| Formula | Space group | System | Theory | Remark | Result |
|---|---|---|---|---|---|
| alpha-quartz SiO2 | P3221 | interstitial K, net spin 1 μB at charge 0 and 0 μB at charge -1, in a metastable form at charge -1 | DFT-HSE06 | one charge is never the lowest (negative U) | transition level ε(-1/0) measured from the VBM 7.04 eV; transition level ε(-1/0) measured down from the CBM 0.78 eV |
| polar orthorhombic zirconium dioxide | - | Si replacing Zr (Si_Zr) | DFT-r2SCAN | this charge state isn't settled | nearest-neighbor Si-O distance (charge state +4) 1.71 Å; distance of the Si atom from the lattice site, charge +4 0.71 Å; nearest-neighbor Si-O distance (charge state +2) 1.68 Å; distance of the Si atom from the lattice site, charge +2 0.24 Å |